Crystal  Space group  Method  Formation enthalpy [eV atom⁻¹]
LiFeAlF₆  C2, no. 5  r2SCAN+U  -3.29
Li₂CuN  P6/mmm, no. 191  r2SCAN  -0.33
Tl3ReO2(CN)4  P-1  r2SCAN  -0.15
NaSi  C2/c, no. 15  r2SCAN  -0.07
Sc2PdPt2  Ama2  r2SCAN  -1.13
Cu₄Zn₃  C2/m, no. 12  r2SCAN  -0.09
Ba2SrZrO5  Imm2  HSE06  -2.98
K₂ZnTe₂  Ibam, no. 72  PBE  -0.88